First-principles data

vdW-DF2 gives Sb(OEt)3 adsorbed on bare Cu(111) (coverage 0.67 per nm², intact) (remark: partly dissociated, with a bond stretched by over 18%) a shortest Sb-Cu bond length between adsorbate and surface of 2.59 Å.